ZnInGaO4 [R3m], vacancy on In's site, ordered model, charge -3, no free-carrier scattering, 1e20 defects/cm³ / PBEsol (partly with r2SCAN force constants) + T-matrix and Boltzmann transport (remark: the same calculation in r2SCAN missed its lab check on dopants that give free carriers; the defect's scattering is probably a little low; the real, disordered material conducts heat much less well; a lower structure may have been missed; this charge state may not be the stable one) / mean defect scattering rate of 1.5 THz phonons: 17 ns⁻¹